Ge(100)-(2×1), with one OH and one H on each dimer, and every OH on the same side of the row, etch step (*Ge)2(*GeH)Ge(OH) + HF(g) + HF(g) → (*Ge)2(*GeH)GeF + HF(g) + H2O(g) (HF replacing OH, with a second HF as the proton's relay), at the Ge that starts bonded to O at 1.80, Ge at 2.44, Ge at 2.45 and Ge at 2.52 Å, whose 1.80 Å bond breaks, 1.28 nm² cell / r2SCAN+rVV10 / Ge-F distance at the transition state (a bond that the reaction forms): 1.91 Å / F-H distance at the transition state (a bond that the reaction forms): 0.96 Å / O-H distance at the transition state (a bond that the reaction forms): 0.98 Å / F-H distance at the transition state (a bond that the reaction breaks, shorter of two): 1.52 Å / F-H distance at the transition state (a bond that the reaction breaks, longer of two): 1.78 Å / Ge-O distance at the transition state (a bond that the reaction breaks): 2.19 Å